DFT results

formula & symmetry & case & functional & cohesive energy [eV/atom] & observed \\
\hline
lithium oxide & Fm-3m & on the r2SCAN structure & diffusion Monte Carlo & 4.00 & cohesive energy 275.99 kcal/mol (single crystal, 0 K) \\
klockmannite copper(II) selenide & P6_3/mmc & - & r²SCAN & 3.40 & cohesive energy 603 kJ/mol (heats of formation) \\
marcasite-type OsP2 & Pnnm & - & r²SCAN & 5.57 & - \\
CuHg(SeO3)2 & P21/c & - & r²SCAN & 3.39 & - \\
GdScS3 & Pnma & - & r²SCAN & 5.66 & - \\
antifluorite magnesium plumbide & - & - & r²SCAN & 2.25 & - \\
lithium trihydrogen selenite & Pc & - & r²SCAN & 3.64 & - \\
calcium carbide & I4/mmm & - & r2SCAN+rVV10 & 6.02 & - \\
osmium diantimonide & Pnnm & - & r2SCAN+rVV10 & 4.79 & - \\
cadmium telluromolybdate & P-42_1m & - & r²SCAN & 4.52 & - \\
KClO4 & Pnma & - & r2SCAN+rVV10 & 3.07 & - \\
Ba2ZrS4 & I4/mmm & - & r2SCAN+rVV10 & 5.50 & - \\
BaLa2In2Se7 & Pbam & - & r²SCAN & 4.42 & - \\
delta-cesium lead iodide & - & - & r2SCAN+rVV10 & 2.84 & - \\
tetragonal BiOCl & P4/nmm & - & r²SCAN & 3.53 & - \\
cubic calcium titanate & - & on the r2SCAN structure & AFQMC & 6.30 & - \\
antifluorite potassium telluride & - & - & r²SCAN & 2.55 & cohesive energy 2.52 eV per atom (heats of formation) \\
thallium tetrathiophosphate & Pnma & - & r²SCAN & 3.21 & - \\
gold(I) iodide & P4_2/ncm & - & r2SCAN+rVV10 & 2.66 & cohesive energy 501 kJ/mol (heats of formation) \\
orthorhombic barium bromide & - & on the r2SCAN+rVV10 structure & diffusion Monte Carlo & 4.22 & cohesive energy 275.8 kcal/mol \\
V2GeC MAX phase & - & - & r²SCAN & 5.75 & - \\
Y2Fe14B & P42/mnm & - & r²SCAN & 4.78 & - \\
B2 ScRh & Pm-3m & - & r²SCAN & 5.81 & - \\
IrGe & Pnma & - & r2SCAN+rVV10 & 6.16 & - \\